Simulation summary

We ran MACE-MPA-0 (machine-learned potential) on P substituting for C (6-fold site) in Ti4C3 in R-3m (1 in 12) and found that its substitutional energy is -1.02 eV.